1. Ge1 P4 Si2 (P2$_{1}$/m): PET-OMAD-S (machine-learned potential) ΔE$_{f}$ 0.1 eV/atom
2. Li2CSe3 (P63/mcm): DFT (r2SCAN) ΔE$_{f}$ -0.4 eV/atom